Calculated properties

Q: What does HSE06 hybrid DFT give for tetragonal Au$_4$Sn [I$\bar{4}$2m, #121]?
A: The calculated electronic band gap is 0.0 eV.

Task: estimate the PET-OMat-S (machine-learned potential) result for cubic LiYAuIn [F$\bar{4}$3m, #216].
Answer: ΔH$_f$ -0.7 eV per atom